First-principles data

Crystal  Symmetry  Theory  Result
triclinic Sr3LaMn2Ti2O12  P1  r2SCAN+U  elastic constant (C44) 89.5 GPa; elastic constant (C55) 97.4 GPa; elastic constant (C66) 89.8 GPa; elastic constant (C14) -16.9 GPa; elastic constant (C15) 3.1 GPa; elastic constant (C16) 7.8 GPa
orthorhombic Eu3Ga5  Cmcm  r2SCAN  electrons per atom (filled shells, Eu 5d) 1.6; band centre from the Fermi level (filled shells, Eu 5d) -2.68 eV; electrons per atom (filled shells, Eu 4f) 6.8; band centre from the Fermi level (filled shells, Eu 4f) -0.36 eV; electrons per atom (filled shells, Ga 4s) 1.0; band centre from the Fermi level (filled shells, Ga 4s) -6.39 eV
monoclinic ScTiTe4  P2/m  r2SCAN+rVV10  absorption of a small sphere in water (400 to 700 nm) 20 μm²/μm³; absorption of a small sphere in water (700 to 1350 nm) 7.4 μm²/μm³
tetragonal LaMg2InGe  I4mm  r2SCAN  field gradient Vzz (La) 4.39 ×10²¹ V/m²; field gradient's asymmetry (La) 0.00; quadrupole coupling size (La) 21.9 MHz; highest NQR line (La) 4.69 MHz; field gradient Vzz (Mg) -0.50 ×10²¹ V/m²; field gradient's asymmetry (Mg) 0.33
monoclinic LaY3Ru  Cm  r2SCAN  mean Bader basin volume (La) 31.0 Å³; mean Bader basin volume (Y) 26.6 Å³; mean Bader basin volume (Ru) 36.3 Å³
rhombohedral Cs2Rb2HgSb2  R-3m  r2SCAN+rVV10 shifted to the HSE06 gap  calculated onset above band gap 0.55 eV; onset of direct absorption at 10 per μm 2.31 eV; direct absorption at 589 nm 2.8 per μm; efficiency of an ideal solar cell 0.5 μm thick by direct absorption 17.1 %
triclinic AgBSe2  P-1  r2SCAN+rVV10  bulk over shear modulus 2.85; longitudinal sound speed 2.44 km/s; transverse sound speed 1.19 km/s; mean sound speed 1.34 km/s; Debye temperature 140 K; minimum lattice thermal conductivity 0.33 W/(m K)
orthorhombic Y2Ga3Sn  Pmm2  r2SCAN  electrons per atom (filled shells, Y 4d) 2.1; band centre from the Fermi level (filled shells, Y 4d) -2.15 eV; electrons per atom (filled shells, Ga 4s) 1.0; band centre from the Fermi level (filled shells, Ga 4s) -7.64 eV; electrons per atom (filled shells, Ga 4p) 2.4; band centre from the Fermi level (filled shells, Ga 4p) -3.32 eV
tetragonal Sr2Ir4SbAs3  P-4m2  r2SCAN  quadrupole coupling size (Sb) 233 MHz; highest NQR line (Sb) 69.8 MHz
La3AlVSe7  P63  r2SCAN  mean spins with what they induce (V) 2.88 μB
tetragonal WMnRh6  P4/mmm  r2SCAN  interband ε2 (3 eV) 29; interband ε2 (5 eV) 6.8
Fe5As  Cmmm  r2SCAN  volume 12.3 Å³/atom
tetragonal Cr2Fe5  I4/mmm  r2SCAN  states at the Fermi level 0.58 per eV per atom
orthorhombic Ba3GaAs3  Pnma  r2SCAN+rVV10  bulk modulus 41 GPa
monoclinic K2Cu4Am4S9  C2/m  r2SCAN  mean Bader basin volume (K) 20.9 Å³; mean Bader basin volume (Cu) 13.8 Å³; mean Bader basin volume (Am) 19.6 Å³; mean Bader basin volume (S) 27.2 Å³
tetragonal La2PdAgAs2O2  P-4m2  r2SCAN  mean Bader charge (La) 2.01 e; mean Bader charge (Pd) -0.23 e; mean Bader charge (Ag) 0.02 e; mean Bader charge (As) -0.55 e; mean Bader charge (O) -1.35 e